Relaxed structures from a DFT study of N on O's site at the threading edge (a-type) dislocation in ZnO (P63mc)

They can include metastable forms and reference structures, such as a clean host or a free molecule. Learned potentials proposed many of the starting structures, and made any amorphous part.

The defect in the dipole's cell (NO339Zn340, charge -1), relaxed in r2SCAN:
680
Lattice="27.3351 0 0 1.646 28.0585 -0.0001 0 0 10.4225" pbc="T T T"
Zn 19.624 0.172 0.02
Zn 23.005 0.193 0.001
Zn 16.236 0.268 0
Zn 12.807 0.47 0.001
Zn 17.95 2.929 0
Zn 21.315 2.892 0
Zn 6.11 14.892 -0.001
Zn 9.235 14.895 0.001
Zn 13.875 17.554 0
Zn 4.534 17.689 0.002
Zn 7.666 17.747 0.005
Zn 10.799 17.699 0.004
Zn 24.146 20.078 0.009
Zn 18.606 20.186 0.003
Zn 27.112 20.319 0.003
Zn 15.571 20.352 0.002
Zn 2.877 20.461 0.004
Zn 6.057 20.538 0.005
Zn 9.261 20.544 0.005
Zn 12.446 20.478 0.005
Zn 17.735 22.933 0.003
Zn 14.326 23.148 0.006
Zn 28.237 23.083 0.002
Zn 4.289 23.228 0
Zn 7.639 23.286 0.002
Zn 10.978 23.259 0.003
Zn 19.566 25.514 0.002
Zn 22.955 25.467 0.009
Zn 26.394 25.629 0.011
Zn 16.126 25.738 0.014
Zn 2.516 25.831 0.003
Zn 12.71 25.924 0.004
Zn 5.938 25.969 0
Zn 9.326 26 0.001
Zn 21.193 22.665 0.15
O 21.314 20.213 1.649
O 6.204 9.238 1.936
O 9.146 9.232 1.938
O 4.581 11.969 1.946
O 10.763 11.973 1.949
O 21.33 14.155 1.931
O 18.311 14.306 1.942
O 24.36 14.251 1.941
O 27.365 14.485 1.949
O 19.875 17.14 1.923
O 22.793 17.086 1.932
O 25.775 17.3 1.931
O 16.885 17.353 1.945
O 19.624 0.138 2.017
O 23.018 0.185 1.995
O 16.228 0.259 1.995
O 26.439 0.311 1.99
O 12.809 0.45 1.994
O 2.555 0.495 1.988
O 5.988 0.648 1.993
O 9.385 0.633 1.995
O 17.953 2.91 1.99
O 21.314 2.872 1.989
O 24.697 2.929 1.984
O 14.562 3.041 1.986
O 0.784 3.061 1.982
O 4.239 3.266 1.988
O 11.131 3.25 1.99
O 7.688 3.45 2.003
O 19.66 5.634 1.977
O 22.983 5.63 1.975
O 16.332 5.713 1.977
O 26.333 5.707 1.973
O 2.393 5.867 1.973
O 12.963 5.87 1.976
O 5.856 6.166 1.988
O 9.514 6.158 1.988
O 21.326 8.441 1.963
O 18.154 8.501 1.964
O 24.507 8.482 1.962
O 15.027 8.648 1.963
O 27.651 8.625 1.96
O 3.364 8.848 1.953
O 11.986 8.855 1.955
O 19.784 11.322 1.953
O 22.877 11.304 1.952
O 25.947 11.437 1.954
O 16.725 11.478 1.956
O 1.631 11.665 1.953
O 13.711 11.687 1.956
O 7.675 12.107 1.952
O 15.305 14.523 1.955
O 3.022 14.744 1.954
O 12.314 14.759 1.958
O 6.103 14.902 1.96
O 9.238 14.906 1.962
O 1.444 17.539 1.959
O 13.879 17.565 1.965
O 4.525 17.694 1.965
O 7.664 17.749 1.968
O 10.801 17.704 1.968
O 24.102 20.135 1.96
O 18.534 20.18 1.962
O 27.082 20.32 1.965
O 15.546 20.362 1.966
O 2.867 20.456 1.969
O 6.052 20.531 1.972
O 9.255 20.539 1.973
O 12.434 20.479 1.971
N 21.287 21.76 1.973
O 17.737 22.935 2.006
O 24.816 22.87 1.986
O 14.325 23.138 1.99
O 28.247 23.071 1.984
O 4.293 23.211 1.981
O 10.975 23.247 1.984
O 7.64 23.271 1.982
O 19.565 25.519 2.015
O 22.966 25.477 2.02
O 26.402 25.622 2.002
O 16.133 25.721 2.005
O 2.519 25.808 1.99
O 12.712 25.908 1.993
O 5.939 25.95 1.987
O 9.326 25.985 1.989
Zn 22.728 18.917 2.515
Zn 19.907 18.967 2.525
Zn 19.624 2.041 2.612
Zn 16.223 2.15 2.609
Zn 23.022 2.074 2.61
Zn 26.44 2.195 2.604
Zn 12.799 2.339 2.605
Zn 2.557 2.381 2.602
Zn 6.001 2.543 2.604
Zn 9.367 2.529 2.605
Zn 17.977 4.789 2.603
Zn 21.32 4.751 2.603
Zn 24.676 4.805 2.601
Zn 0.729 4.935 2.598
Zn 14.612 4.917 2.6
Zn 4.178 5.139 2.601
Zn 11.187 5.125 2.602
Zn 7.685 5.354 2.606
Zn 19.722 7.5 2.602
Zn 22.929 7.496 2.601
Zn 16.543 7.571 2.601
Zn 26.124 7.564 2.599
Zn 1.922 7.689 2.597
Zn 13.429 7.694 2.599
Zn 4.943 7.876 2.596
Zn 10.411 7.873 2.596
Zn 21.325 10.296 2.597
Zn 24.456 10.336 2.597
Zn 18.203 10.356 2.598
Zn 15.141 10.503 2.597
Zn 27.539 10.479 2.595
Zn 3.223 10.697 2.589
Zn 12.127 10.704 2.591
Zn 6.166 11.063 2.605
Zn 9.182 11.059 2.606
Zn 22.877 13.148 2.586
Zn 19.77 13.167 2.586
Zn 16.728 13.33 2.589
Zn 25.947 13.288 2.586
Zn 1.623 13.518 2.588
Zn 13.72 13.541 2.592
Zn 4.614 13.808 2.601
Zn 10.728 13.812 2.603
Zn 7.671 13.941 2.611
Zn 21.312 15.979 2.57
Zn 24.378 16.094 2.566
Zn 18.29 16.151 2.57
Zn 27.365 16.337 2.587
Zn 15.303 16.376 2.594
Zn 3.038 16.593 2.6
Zn 12.291 16.608 2.604
Zn 6.111 16.749 2.608
Zn 9.219 16.753 2.61
Zn 25.669 19.136 2.594
Zn 16.971 19.197 2.602
Zn 1.353 19.393 2.6
Zn 13.951 19.422 2.603
Zn 4.48 19.551 2.604
Zn 7.656 19.607 2.607
Zn 10.828 19.561 2.606
Zn 19.35 21.899 2.623
Zn 23.211 21.85 2.623
Zn 26.591 22.133 2.589
Zn 15.971 22.187 2.591
Zn 2.637 22.311 2.595
Zn 12.623 22.336 2.599
Zn 5.98 22.397 2.6
Zn 9.301 22.404 2.602
Zn 24.741 24.734 2.631
Zn 17.78 24.803 2.63
Zn 28.179 24.941 2.608
Zn 14.372 25.011 2.61
Zn 4.264 25.086 2.603
Zn 7.64 25.145 2.605
Zn 10.999 25.12 2.607
Zn 22.998 27.417 2.624
Zn 19.523 27.455 2.624
Zn 26.41 27.509 2.615
Zn 16.114 27.609 2.615
Zn 2.52 27.691 2.605
Zn 5.952 27.835 2.604
Zn 12.7 27.794 2.607
Zn 9.328 27.867 2.608
Zn 21.257 25.002 2.748
Zn 7.673 8.364 2.772
O 22.882 13.14 4.546
O 19.763 13.157 4.547
O 25.966 13.27 4.55
O 21.311 15.962 4.521
O 18.264 16.12 4.532
O 24.408 16.06 4.522
O 22.756 18.844 4.458
O 19.913 18.913 4.476
O 19.625 2.048 4.6
O 16.234 2.149 4.599
O 23.012 2.075 4.597
O 26.435 2.217 4.591
O 2.554 2.402 4.592
O 12.803 2.354 4.596
O 5.996 2.545 4.598
O 9.372 2.53 4.6
O 17.981 4.8 4.585
O 21.32 4.763 4.584
O 24.67 4.817 4.582
O 14.618 4.926 4.585
O 0.725 4.954 4.581
O 11.185 5.14 4.591
O 4.179 5.157 4.589
O 7.686 5.316 4.608
O 19.724 7.505 4.57
O 22.927 7.502 4.568
O 16.547 7.572 4.568
O 26.119 7.568 4.565
O 1.917 7.691 4.559
O 13.435 7.691 4.562
O 4.93 7.876 4.551
O 10.425 7.87 4.553
O 7.673 8.054 4.608
O 21.324 10.294 4.561
O 24.459 10.333 4.56
O 18.198 10.35 4.562
O 15.132 10.492 4.563
O 27.547 10.469 4.559
O 3.231 10.696 4.556
O 12.119 10.702 4.559
O 6.187 11.015 4.553
O 9.162 11.009 4.554
O 16.709 13.312 4.555
O 1.638 13.509 4.557
O 13.707 13.532 4.562
O 4.631 13.787 4.56
O 10.711 13.79 4.563
O 7.672 13.917 4.564
O 27.373 16.329 4.556
O 15.297 16.369 4.564
O 3.047 16.579 4.566
O 12.283 16.594 4.571
O 6.115 16.736 4.571
O 9.214 16.739 4.572
O 25.647 19.14 4.556
O 17.011 19.202 4.571
O 1.344 19.384 4.572
O 13.963 19.411 4.578
O 4.477 19.543 4.577
O 7.655 19.6 4.579
O 10.831 19.553 4.579
O 19.383 21.953 4.646
O 26.579 22.143 4.596
O 15.972 22.193 4.595
O 2.634 22.314 4.588
O 12.622 22.336 4.59
O 5.978 22.4 4.587
O 9.301 22.406 4.588
O 21.261 24.6 4.634
O 17.801 24.829 4.623
O 24.721 24.751 4.625
O 14.377 25.023 4.602
O 28.173 24.958 4.6
O 4.261 25.1 4.593
O 11 25.13 4.595
O 7.639 25.156 4.592
O 19.561 27.405 4.617
O 22.962 27.367 4.617
O 26.397 27.528 4.606
O 16.127 27.626 4.607
O 2.515 27.713 4.596
O 5.949 27.849 4.595
O 12.704 27.806 4.599
O 9.328 27.878 4.597
O 23.15 21.868 4.657
Zn 22.834 17.007 5.135
Zn 19.624 0.173 5.23
Zn 23.007 0.198 5.226
Zn 16.237 0.27 5.225
Zn 26.441 0.339 5.214
Zn 2.557 0.521 5.209
Zn 12.807 0.472 5.214
Zn 9.385 0.643 5.21
Zn 5.988 0.66 5.209
Zn 17.951 2.93 5.212
Zn 21.313 2.893 5.213
Zn 24.695 2.944 5.206
Zn 0.787 3.083 5.201
Zn 14.562 3.054 5.205
Zn 4.244 3.289 5.199
Zn 11.126 3.269 5.2
Zn 7.687 3.432 5.203
Zn 19.658 5.64 5.201
Zn 22.984 5.637 5.199
Zn 16.325 5.716 5.194
Zn 26.338 5.711 5.19
Zn 2.412 5.872 5.174
Zn 12.945 5.87 5.177
Zn 5.903 6.202 5.153
Zn 9.47 6.188 5.155
Zn 21.326 8.435 5.201
Zn 18.153 8.492 5.2
Zn 24.507 8.474 5.198
Zn 15.028 8.633 5.199
Zn 27.65 8.61 5.196
Zn 3.355 8.841 5.195
Zn 11.996 8.845 5.196
Zn 6.219 9.194 5.206
Zn 9.132 9.185 5.207
Zn 19.779 11.308 5.199
Zn 22.88 11.29 5.198
Zn 25.957 11.418 5.196
Zn 16.715 11.459 5.199
Zn 1.636 11.652 5.195
Zn 13.706 11.674 5.199
Zn 4.595 11.946 5.198
Zn 10.75 11.948 5.201
Zn 7.676 12.088 5.21
Zn 21.328 14.128 5.192
Zn 24.381 14.22 5.187
Zn 18.29 14.276 5.19
Zn 15.291 14.511 5.197
Zn 27.38 14.473 5.191
Zn 3.037 14.729 5.201
Zn 12.299 14.743 5.205
Zn 6.108 14.892 5.21
Zn 9.233 14.896 5.212
Zn 19.835 17.068 5.157
Zn 16.876 17.348 5.202
Zn 25.787 17.292 5.196
Zn 1.454 17.529 5.204
Zn 13.869 17.556 5.21
Zn 4.53 17.689 5.213
Zn 7.663 17.747 5.216
Zn 10.795 17.699 5.216
Zn 24.082 20.132 5.175
Zn 18.579 20.193 5.189
Zn 27.077 20.32 5.209
Zn 15.557 20.36 5.218
Zn 2.862 20.459 5.213
Zn 6.05 20.537 5.215
Zn 9.257 20.544 5.217
Zn 12.439 20.48 5.218
Zn 21.259 22.672 5.202
Zn 17.714 22.957 5.245
Zn 14.324 23.15 5.218
Zn 28.244 23.086 5.22
Zn 4.29 23.228 5.214
Zn 7.639 23.286 5.213
Zn 10.976 23.26 5.215
Zn 26.413 25.649 5.231
Zn 16.122 25.744 5.228
Zn 2.522 25.834 5.215
Zn 12.71 25.925 5.216
Zn 5.939 25.97 5.212
Zn 9.326 26.001 5.213
Zn 24.818 22.885 5.269
Zn 19.549 25.526 5.281
Zn 22.984 25.488 5.279
Zn 21.358 19.719 5.427
O 6.205 9.237 7.147
O 9.146 9.232 7.149
O 21.329 14.129 7.145
O 24.377 14.215 7.146
O 22.834 16.975 7.085
O 19.857 17.076 7.113
O 24.118 20.116 7.122
O 18.596 20.191 7.144
O 16.247 0.245 7.216
O 19.625 0.155 7.219
O 22.997 0.171 7.216
O 26.432 0.306 7.204
O 12.813 0.448 7.207
O 2.553 0.493 7.2
O 5.988 0.647 7.205
O 9.386 0.632 7.207
O 17.953 2.914 7.201
O 21.313 2.876 7.201
O 24.692 2.922 7.196
O 14.567 3.036 7.199
O 0.781 3.058 7.194
O 11.132 3.248 7.202
O 4.239 3.264 7.199
O 7.688 3.448 7.215
O 19.659 5.634 7.188
O 22.984 5.629 7.186
O 16.331 5.712 7.187
O 26.332 5.702 7.184
O 2.393 5.864 7.184
O 12.964 5.867 7.187
O 5.856 6.165 7.199
O 9.515 6.157 7.2
O 21.326 8.437 7.174
O 18.152 8.498 7.175
O 24.508 8.476 7.173
O 15.025 8.646 7.174
O 27.653 8.619 7.171
O 3.365 8.847 7.164
O 11.986 8.855 7.166
O 19.781 11.312 7.163
O 22.879 11.292 7.162
O 25.954 11.423 7.163
O 16.721 11.472 7.167
O 1.633 11.662 7.164
O 13.711 11.689 7.168
O 4.583 11.968 7.157
O 10.763 11.973 7.16
O 7.676 12.107 7.163
O 18.301 14.288 7.154
O 15.305 14.528 7.166
O 27.37 14.482 7.159
O 3.025 14.744 7.165
O 12.314 14.76 7.169
O 6.104 14.902 7.171
O 9.239 14.906 7.173
O 25.782 17.294 7.159
O 16.894 17.365 7.168
O 1.451 17.539 7.168
O 13.88 17.567 7.175
O 4.529 17.694 7.176
O 7.666 17.749 7.179
O 10.802 17.704 7.179
O 27.099 20.326 7.169
O 15.561 20.363 7.181
O 2.873 20.457 7.178
O 6.055 20.532 7.182
O 9.259 20.539 7.184
O 12.441 20.477 7.184
O 21.248 22.709 7.2
O 17.728 22.939 7.226
O 14.325 23.136 7.201
O 28.236 23.067 7.203
O 4.29 23.211 7.194
O 10.976 23.246 7.195
O 7.639 23.271 7.193
O 26.391 25.613 7.221
O 16.135 25.719 7.217
O 2.515 25.805 7.202
O 5.938 25.95 7.199
O 12.713 25.907 7.205
O 9.326 25.984 7.201
O 21.416 19.964 7.276
O 24.777 22.845 7.25
O 19.585 25.503 7.264
O 22.947 25.467 7.262
Zn 23.032 21.751 7.72
Zn 19.624 2.042 7.825
Zn 16.231 2.138 7.819
Zn 23.013 2.061 7.819
Zn 26.436 2.191 7.815
Zn 12.801 2.337 7.816
Zn 2.556 2.379 7.813
Zn 6.001 2.542 7.815
Zn 9.368 2.528 7.816
Zn 17.976 4.79 7.815
Zn 21.32 4.752 7.815
Zn 24.674 4.799 7.811
Zn 0.729 4.932 7.809
Zn 14.613 4.913 7.811
Zn 4.178 5.138 7.812
Zn 11.187 5.124 7.813
Zn 7.685 5.354 7.817
Zn 19.721 7.498 7.813
Zn 22.929 7.494 7.812
Zn 16.541 7.569 7.813
Zn 26.125 7.56 7.81
Zn 1.924 7.685 7.808
Zn 13.428 7.691 7.81
Zn 4.944 7.875 7.807
Zn 10.411 7.872 7.808
Zn 21.324 10.291 7.808
Zn 24.459 10.33 7.807
Zn 18.2 10.351 7.81
Zn 15.137 10.5 7.809
Zn 27.546 10.471 7.806
Zn 3.225 10.695 7.8
Zn 12.126 10.704 7.802
Zn 6.167 11.063 7.817
Zn 9.183 11.059 7.817
Zn 22.882 13.136 7.797
Zn 19.765 13.156 7.799
Zn 16.718 13.321 7.802
Zn 25.965 13.269 7.798
Zn 1.629 13.516 7.799
Zn 13.72 13.543 7.803
Zn 4.616 13.807 7.813
Zn 10.728 13.812 7.815
Zn 7.673 13.94 7.822
Zn 21.32 15.96 7.776
Zn 24.409 16.047 7.787
Zn 18.277 16.127 7.794
Zn 27.379 16.334 7.798
Zn 15.307 16.384 7.804
Zn 3.043 16.592 7.812
Zn 12.294 16.609 7.815
Zn 6.114 16.749 7.82
Zn 9.22 16.753 7.821
Zn 22.881 18.76 7.776
Zn 19.873 18.879 7.801
Zn 17.013 19.226 7.804
Zn 25.684 19.151 7.792
Zn 1.361 19.394 7.809
Zn 13.964 19.424 7.815
Zn 4.484 19.552 7.814
Zn 7.658 19.607 7.817
Zn 10.833 19.562 7.817
Zn 19.43 21.923 7.759
Zn 26.562 22.128 7.794
Zn 15.978 22.192 7.808
Zn 2.63 22.31 7.804
Zn 12.624 22.336 7.811
Zn 5.978 22.397 7.811
Zn 9.301 22.404 7.813
Zn 24.713 24.718 7.837
Zn 17.794 24.807 7.84
Zn 28.171 24.938 7.819
Zn 14.375 25.01 7.821
Zn 4.261 25.086 7.814
Zn 7.64 25.145 7.816
Zn 11 25.12 7.818
Zn 19.561 27.411 7.838
Zn 22.959 27.371 7.839
Zn 26.395 27.502 7.824
Zn 16.124 27.608 7.824
Zn 2.516 27.689 7.816
Zn 5.951 27.834 7.815
Zn 12.702 27.793 7.819
Zn 9.329 27.867 7.819
Zn 21.259 24.562 7.863
Zn 7.674 8.364 7.984
O 21.318 15.95 9.732
O 24.413 16.036 9.747
O 22.878 18.753 9.72
O 19.948 18.924 9.746
O 19.625 2.046 9.816
O 23.012 2.073 9.808
O 16.233 2.151 9.809
O 26.433 2.211 9.803
O 2.554 2.4 9.803
O 12.802 2.353 9.807
O 5.996 2.544 9.81
O 9.372 2.53 9.811
O 17.98 4.8 9.797
O 21.32 4.763 9.796
O 24.671 4.815 9.793
O 14.617 4.927 9.795
O 0.725 4.951 9.792
O 11.185 5.139 9.802
O 4.179 5.156 9.8
O 7.686 5.316 9.819
O 19.723 7.503 9.781
O 22.926 7.5 9.78
O 16.547 7.571 9.779
O 26.12 7.566 9.776
O 1.918 7.689 9.771
O 13.436 7.692 9.774
O 4.931 7.875 9.763
O 10.425 7.87 9.765
O 7.674 8.054 9.819
O 18.197 10.349 9.774
O 21.323 10.291 9.772
O 24.461 10.328 9.771
O 15.134 10.494 9.775
O 27.551 10.465 9.771
O 3.233 10.694 9.767
O 12.12 10.702 9.77
O 6.189 11.014 9.764
O 9.163 11.009 9.766
O 22.885 13.13 9.759
O 19.76 13.151 9.76
O 16.714 13.317 9.769
O 25.975 13.259 9.763
O 1.643 13.505 9.768
O 13.71 13.533 9.773
O 4.634 13.785 9.771
O 10.713 13.79 9.774
O 7.674 13.916 9.775
O 18.294 16.134 9.757
O 27.387 16.32 9.765
O 15.307 16.37 9.774
O 3.054 16.577 9.777
O 12.288 16.594 9.782
O 6.119 16.735 9.782
O 9.218 16.739 9.784
O 25.702 19.133 9.761
O 17.032 19.207 9.774
O 1.367 19.38 9.783
O 13.971 19.409 9.789
O 4.486 19.542 9.787
O 7.66 19.6 9.79
O 10.835 19.552 9.79
O 23.009 21.677 9.77
O 19.393 21.92 9.784
O 26.567 22.126 9.809
O 15.973 22.19 9.812
O 2.631 22.313 9.799
O 12.623 22.336 9.802
O 5.978 22.4 9.798
O 9.301 22.406 9.799
O 24.7 24.707 9.842
O 17.8 24.816 9.838
O 14.377 25.021 9.813
O 28.165 24.953 9.812
O 4.258 25.1 9.804
O 11 25.13 9.806
O 7.639 25.156 9.803
O 19.563 27.408 9.837
O 22.958 27.36 9.84
O 26.392 27.511 9.816
O 16.125 27.621 9.817
O 2.513 27.71 9.807
O 5.948 27.849 9.806
O 12.704 27.805 9.81
O 9.328 27.878 9.808
O 21.253 24.518 9.913
Zn 21.49 20.035 10.085
Zn 26.434 0.331 10.421
Zn 2.555 0.519 10.419
Zn 9.385 0.643 10.421
Zn 5.987 0.659 10.42
Zn 24.695 2.942 10.416
Zn 0.785 3.08 10.412
Zn 14.561 3.055 10.414
Zn 4.244 3.288 10.41
Zn 11.126 3.269 10.411
Zn 7.687 3.432 10.414
Zn 19.658 5.639 10.412
Zn 22.985 5.635 10.41
Zn 16.324 5.715 10.405
Zn 26.338 5.708 10.401
Zn 2.412 5.87 10.386
Zn 12.945 5.871 10.388
Zn 5.903 6.201 10.365
Zn 9.47 6.188 10.366
Zn 21.326 8.432 10.412
Zn 18.152 8.49 10.412
Zn 24.508 8.469 10.41
Zn 15.028 8.634 10.41
Zn 27.651 8.606 10.409
Zn 3.356 8.839 10.406
Zn 11.997 8.845 10.407
Zn 6.22 9.193 10.417
Zn 9.133 9.186 10.418
Zn 19.777 11.303 10.412
Zn 22.881 11.281 10.41
Zn 25.961 11.409 10.411
Zn 16.716 11.462 10.41
Zn 1.638 11.65 10.407
Zn 13.706 11.675 10.41
Zn 4.596 11.945 10.41
Zn 10.751 11.948 10.412
Zn 7.677 12.087 10.421
Zn 21.328 14.116 10.397
Zn 24.388 14.199 10.404
Zn 18.296 14.284 10.401
Zn 15.293 14.513 10.408
Zn 27.385 14.467 10.403
Zn 3.04 14.727 10.412
Zn 12.301 14.743 10.417
Zn 22.834 16.96 10.406
Zn 19.874 17.09 10.386
Zn 25.793 17.28 10.388
Zn 16.889 17.354 10.4
Zn 1.461 17.526 10.417
Zn 24.781 22.828 10.415
